First-principles data

- Ta6C5 (space group C2/m): r²SCAN permittivity at 633 nm (ε1) -2.1, permittivity at 633 nm (ε2) 29
- NdIrP (space group #109): r²SCAN permittivity at 633 nm (ε1) 3.3, permittivity at 633 nm (ε2) 17
- Nb$_4$VMo (space group #164): r²SCAN permittivity at 633 nm (ε1) -4.5, permittivity at 633 nm (ε2) 26
- CaAg$_7$Ga$_5$ (space group #44): r²SCAN permittivity at 633 nm (ε1) -19, permittivity at 633 nm (ε2) 23
- La$_2$MgIr$_3$P$_4$ (space group #115): r²SCAN permittivity at 633 nm (ε1) 2.6, permittivity at 633 nm (ε2) 9.6
- Ni4NdB (space group #191): r²SCAN permittivity at 633 nm (ε1) -7.3, permittivity at 633 nm (ε2) 27
- Sn$_5$SbTe$_4$ (space group #87): r2SCAN+rVV10 permittivity at 633 nm (ε1) -29, permittivity at 633 nm (ε2) 37
- Pd$_2$AgGa$_2$ (space group #127): r²SCAN permittivity at 633 nm (ε1) 0.42, permittivity at 633 nm (ε2) 16
- LaYMg2 (space group P4/mmm): r²SCAN permittivity at 633 nm (ε1) -6.4, permittivity at 633 nm (ε2) 19
- PrCd$_2$ (space group #191): r²SCAN permittivity at 633 nm (ε1) -5.9, permittivity at 633 nm (ε2) 12
- Sr$_2$Pt$_6$Ge$_3$ (space group #189): r²SCAN permittivity at 633 nm (ε1) 2.5, permittivity at 633 nm (ε2) 18
- Mn3Al (space group Fm-3m): r²SCAN permittivity at 633 nm (ε1) 2.1, permittivity at 633 nm (ε2) 9.4
- Ti$_2$IrPt$_5$ (space group #55): r²SCAN permittivity at 633 nm (ε1) 20, permittivity at 633 nm (ε2) 41
- Zr$_2$Zn$_{16}$In (space group #160): r²SCAN permittivity at 633 nm (ε1) 7.6, permittivity at 633 nm (ε2) 31
- Hf$_4$Fe$_3$Cu (space group #123): r²SCAN permittivity at 633 nm (ε1) 5.5, permittivity at 633 nm (ε2) 17
- Sc$_2$Cu$_2$Sn (space group #127): r²SCAN permittivity at 633 nm (ε1) 4.3, permittivity at 633 nm (ε2) 20